Computed values

With ωB97X-D3(BJ), we obtain for the protolytic elimination of CH3CHCH2 from Pt(CH2CHCH2)2 + N2H4 to form Pt(CH2CHCH2)(NH2NH) in the gas phase a first reactant's reacting Pt–C bond length of 2.11 angstrom, a MBO of the reacting Pt–C bond in reactant 1 of 1.77, a Hirshfeld charge of Pt in the first reactant of 0.27 e, an internuclear distance of the reacting H–N bond in the second reactant of 1.02 angstrom and a BO_Mayer(H–N) of the reacting bond in reactant 2 of 0.99.

Calculations on an O atom (bonded to 1 Si at 1.66 Å and 1 Hf at 1.99 Å with an angle of 130°; 2.7 Å from the defect's centre; 2.6 Å into the amorphous SiO2 from the SiO2/HfO2 interface nearest the channel's lower face) at an O vacancy (charge 0; 2.2 Å into the amorphous SiO2 from the Si/SiO2 interface at the channel's lower face) in a stack of Si(001)/SiO2/HfO2 stack with HSE06 ΔSCF (remark: atoms' shifts narrowly missed their lab check; one small model of the interface) yield an O 1s binding energy shift with respect to the average peak position within the amorphous SiO2 on top of the channel without the defect of -1.61 eV.

With rev-vdW-DF2//r2SCAN+rVV10, we obtain for the reaction Sc* + 3 F* + 2 pyridine(g) → Sc vacancy + ScF3(py)2(g) (py = pyridine) at a top Sc atom (originally bonded to 5 F) on five-coordinate site of ScF3(100) (1.62 nm² cell) (remark: not checked against measurements; the vacancy's form may be peculiar to r2SCAN+rVV10) an overall reaction energy, normalized per atom removed of 2.54 eV.

With r²SCAN, we obtain for P-doped 4H-SiC (P6₃mc, 0.781% of Si sites substituted, 3.8×10²⁰ cm⁻³) (periodic array of neutral dopants, site beside 4 C (quasi-cubic), at the undoped r2SCAN lattice, site symmetry 3m, no spin-orbit coupling) (remark: not checked against measurements; another form is close in energy, and other methods may prefer it) a penetration of the Fermi level into the conduction band of 0.208 eV.

With HISS, we obtain for Ni on In's site in bixbyite In2O3 (Ia-3) (on the In site with 6 O neighbours at a mean 2.18 Å, net spin 1 μB at charge 0 and 2 μB at charge -1) (remark: the host also self-traps holes; such barriers missed their lab check, and real ones can be far lower) a Marcus-theory energy barrier to hole capture, initial charge -1 of 0.02 eV.

Calculations on CH3C(CH3)CHC(CH3)CH3* on Ru(0001) with r2SCAN+rVV10//rev-vdW-DF2 (remark: the same calculation in rev-vdW-DF2 missed its lab check; some starts fell apart, so it may be short-lived) yield an energy of formation from CH4(g) and H2(g) of 4.10 eV.

Calculations on rhombohedral InGaZnO4 (R3m) with Ti substituting for 25% of the Ga (3.1×10²¹ dopants per cm³) (crystal with Ga and Zn in separate layers, periodic array of neutral dopants, at the undoped r2SCAN lattice, no spin-orbit coupling) with r²SCAN (remark: the same calculation in HSE06 missed its lab check; dopant states pin the Fermi level, so the carrier count is an estimate) yield a theoretical change in the gap between the host-like VBM and CBM on doping of 0.310 eV.

With harmonic transition-state theory on optB88-vdW//rev-vdW-DF2, we obtain for Hf(NH2)_ads → Hf_ads + NH2_ads on Hf/N-terminated HfN(100) (remark: the same calculation in rev-vdW-DF2 missed its lab check on barriers; the program warned about an electronic state) a log10 k_fwd (s⁻¹) at 200 °C of 0.5, a log10 k_fwd (s⁻¹) at 300 °C of 2.6, a log10 k_fwd (s⁻¹) at 400 °C of 4.2 and a log10 of the reverse rate coefficient in s⁻¹ per surface site at 300 °C, for unit coverages of the reacting species of 11.4.

Calculations on interstitial B at the Σ5 (310)[001] symmetric tilt grain boundary in bcc Mo (one B atom per 0.31 nm² of boundary, pulled along its normal at 0 K with the lateral lattice held, 52-site bicrystal 5.2 Å across at its narrowest with boundaries 13 Å apart, strain counted from the clean bicrystal's length) with r²SCAN yield a distance between the Mo-Mo neighbours that the load stretches most (at 0% strain) of 2.80 Å and a maximum void radius (center to nearest nucleus) at 0% strain of 2.3 angstrom.

With LC-ωPBE-D3(BJ)/SMD//B3LYP-D4, we obtain for the aqueous reaction of OH⁻ and N(CH3)4⁺ with Si(NHSiH3)2(OH)-NHSiH3 (a model cluster for Si3N4) that breaks the Si–N bond (3 further explicit waters, etchant at 1 mol/L, its parts already together, associative path) (remark: this method missed its lab check; the change with temperature is unreliable; ωB97M-V's Si-N barriers are far below those from measured etch rates) a lg(k/s⁻¹) per bond from Eyring theory at 80 °C and c(preassociated etchant) = 1 mol/L of 3.5.

Calculations on the β-Si3N4(0001) surface bearing 6.0 NH2 and 6.0 NH per nm², with adsorbed SiF2 (coverage 0.67 per nm², reacted: SiNH2F2 (with NH2 from the surface, on Si)) with ωB97M-V//r2SCAN+rVV10 (remark: not checked against measurements; other products may be lower) yield an adsorption energy with surface reaction, referenced to the gas-phase molecule (exothermic negative) of -1.59 eV.

Calculations on the gas-phase dissociation TiCp(NMe2)3 → TiCp(NMe2)2 + NMe2 with r2SCAN-D4//ωB97X-D3(BJ) (remark: not checked against measurements) yield a BDE at 0 K of 2.76 eV.